Computed values

In the lab, Fe (Fm-3m) shows an ordered moment of 0.7 μB (fcc, for Fe, metastable fcc phase). When fcc iron (space group Fm$\bar{3}$m) is calculated with PBEsol (remark: not the ground state), the density of states within about 0.2 eV of the Fermi level is 1.593 states/eV per atom, the mean Fermi velocity is 3.674 10⁵ m/s, the spin polarisation near the Fermi level is 7.50 % and the largest spin moment on one atom is 0.965 μB.

We ran PBEsol on ε-FeSi-type nickel monosilicide and found that its density of states within about 0.2 eV of the Fermi level is 0.329 states/eV per atom.

We ran PBEsol on AgTlSe$_{2}$ (space group I$\bar{4}$m2) (fixed AgTlTe$_{2}$ cell) and found that its density of states within about 0.2 eV of the Fermi level is 0.528 states/eV per atom and its mean Fermi velocity is 5.548 10⁵ m/s.

When vanadium(III) oxide (V$_{2}$O$_{3}$) (space group R$\bar{3}$m) ((0001)-plane biaxial strain: +1.6%) is calculated with PBEsol, the density of states within about 0.2 eV of the Fermi level is 0.417 states/eV per atom, the energy relative to the unstrained cell is 8.883 meV/atom and the mean in-plane stress, positive in tension is 4.998 GPa.

We ran rev-vdW-DF2 on SbTe$_{4}$ (space group P4/mcc) (remark: doubtful) and found that its density of states within about 0.2 eV of the Fermi level is 0.428 states/eV per atom.

When WRuN (space group P4/nmm) (uniaxial ε_[100] = +2.4%, ε$_{⊥}$ = 0) is calculated with LDA, the density of states within about 0.2 eV of the Fermi level is 0.729 states/eV per atom.

When CsCl-type RhIn (space group Pm-3m) is calculated with LDA, the density of states within about 0.2 eV of the Fermi level is 0.606 states/eV per atom, the mean Fermi velocity is 3.882 10⁵ m/s, the Drude plasma energy (mean over directions) is 4.804 eV and the resistivity times mean free path, ρλ (mean over directions) is 12.11 10⁻¹⁶ Ω m².

When In$_{3}$NPAs (space group P3m1) is calculated with LAK, the density of states within about 0.2 eV of the Fermi level is 0.093 states/eV per atom.

When MoReS$_{3}$Se (space group P3m1) ((0001)-plane biaxial strain: -1.5%) is calculated with optB88-vdW, the density of states within about 0.2 eV of the Fermi level is 0.339 states/eV per atom.

We ran LDA on ordered Co$_{2}$Hf$_{0.5}$Zr$_{0.5}$Si$_{2}$ (space group P4/mmm) (+1.2% strain applied along the [110] axis) and found that its density of states within about 0.2 eV of the Fermi level is 0.573 states/eV per atom.

When Heusler LiAg2In (space group Fm-3m) is calculated with PBEsol, the density of states within about 0.2 eV of the Fermi level is 0.270 states/eV per atom, the mean Fermi velocity is 12.64 10⁵ m/s, the shear modulus (Hill average) is 20.55 GPa, the Young's modulus (Hill average) is 56.52 GPa, the elastic constant C11 is 82.94 GPa and the elastic constant C12 is 71.87 GPa.

When BaVO$_{2}$S (space group Pmm2) is calculated with rev-vdW-DF2, the density of states within about 0.2 eV of the Fermi level is 0.406 states/eV per atom, the spin polarisation near the Fermi level is 74.30 % and the largest spin moment on one atom is 0.727 μB.